Simulation summary

Li3CuNi2O6 (space group C2/m, No. 12) by r2SCAN+U → volume 8.4 Å³/atom